First-principles data

r2SCAN ΔSCF on HSE06 geometries gives a Si atom (bonded to 2 O at 1.62 Å, 1 N at 1.70 Å and 1 Si at 2.39 Å; bonded to the added N; 0.9 Å into the Si from the interface) at a regular Si-Si bond with added NH (charge 0; 1.4 Å into the Si from the interface) in a stack of SiO2 on Si(001) (model 2) (remark: atoms' shifts narrowly missed their lab check; one small model of the interface; the frozen core made Si's shifts 12% too large in test molecules) a ΔBE (Si 2p, same atom, with defect minus without) of 0.39 eV.